DFT results

MgW4O12 (P-42m) / r2SCAN+U / density 7.40 g/cm³